PbSi₅C₆ [P3m1], biaxial ε∥ = -1.6%, (101̄0) plane | PET-MAD-S 1.6 (machine-learned potential) | ΔE vs. the undeformed cell: 7.501 meV per atom | average in-plane stress (tensile positive): -6.569 GPa
Ge2ZrTiO8 [P2], -1.5% biaxial strain in the (001) plane | MACE-MPA-0+D3(BJ) (machine-learned potential) | ΔE vs. the undeformed cell: 4.134 meV per atom | average in-plane stress (tensile positive): -3.640 GPa
AlNbO4 [Cmmm], +1.6% biaxial strain in the (010) plane | DFT-PBE | ΔE vs. the undeformed cell: 8.441 meV per atom | average in-plane stress (tensile positive): 8.081 GPa
Mg₃B₅C [Amm2], biaxial ε∥ = +1.2%, (010) plane | PET-OMAD-S (machine-learned potential) | ΔE vs. the undeformed cell: 3.128 meV per atom | average in-plane stress (tensile positive): 4.423 GPa
WSeTe, 2D sheet, -1% in-plane biaxial strain | CHGNet 0.3.0 (machine-learned potential) | ΔE vs. the undeformed cell: 2.366 meV per atom | average in-plane stress σ2D (+ tensile, − compressive): -1.023 N/m
indium gallium aluminum antimonide In₃GaAl₂Sb₆ [Cm], uniaxial ε_[100] = +2.4%, ε⊥ = 0 | SevenNet-l3i5+D3(BJ) (machine-learned potential) | ΔE vs. the undeformed cell: 3.634 meV per atom | uniaxial tensile stress (negative in compression): 1.493 GPa
SnSi2O6 [C2], +1% uniaxial strain along [100], other dimensions held | MACE-MPA-0+D3(BJ) (machine-learned potential) | ΔE vs. the undeformed cell: 0.262 meV per atom | uniaxial tensile stress (negative in compression): 0.606 GPa
hafnium zirconium oxide Hf₃ZrO₈ [Pmm2], +1% strain applied along the [001] axis | PET-MAD-S 1.6 (machine-learned potential) | ΔE vs. the undeformed cell: 1.068 meV per atom | uniaxial tensile stress (negative in compression): 2.966 GPa
Hg₄Zn₄S₃Te₅ [P3m1], +2.4% strain applied along the [11̄00] axis | Stillinger-Weber (force field) | ΔE vs. the undeformed cell: 2.355 meV per atom | uniaxial tensile stress (negative in compression): 1.147 GPa
cobalt nickel silicide Co₃NiSi₈ [Pm3̄m], +1% strain applied along the [110] axis | GFN1-xTB (tight binding) | ΔE vs. the undeformed cell: 0.399 meV per atom | uniaxial tensile stress (negative in compression): 0.978 GPa
Al₂PAs [P3m1], +0.5% strain applied along the [112̄0] axis | PET-OMat-S (machine-learned potential) | ΔE vs. the undeformed cell: 0.180 meV per atom | uniaxial tensile stress (negative in compression): 0.538 GPa
La₄N₃F₃ [P2/m], biaxial ε∥ = -4.5%, (001) plane | PET-MAD-S 1.6 (machine-learned potential) | ΔE vs. the undeformed cell: 29.45 meV per atom | average in-plane stress (tensile positive): -5.956 GPa
Zr₂PbSiO₈ [I4̄m2], uniaxial ε_[001] = +2.4%, ε⊥ = 0 | PET-MAD-S 1.6 (machine-learned potential) | ΔE vs. the undeformed cell: 8.871 meV per atom | uniaxial tensile stress (negative in compression): 9.224 GPa
Co₉PtNi₂ intermetallic [P4/mmm], biaxial ε∥ = +4.5%, (001) plane | EAM (force field) | ΔE vs. the undeformed cell: 13.82 meV per atom | average in-plane stress (tensile positive): 3.227 GPa
CoCuAl₂ intermetallic [Cmme], +3% (001) biaxial strain, out-of-plane dimension fixed | PET-OMAD-S (machine-learned potential) | ΔE vs. the undeformed cell: 24.13 meV per atom | average in-plane stress (tensile positive): 9.898 GPa
gallium aluminum arsenide GaAlAs₂ [P3m1], +4.5% (0001) biaxial strain, out-of-plane dimension fixed | GFN1-xTB (tight binding) | ΔE vs. the undeformed cell: 36.05 meV per atom | average in-plane stress (tensile positive): 5.024 GPa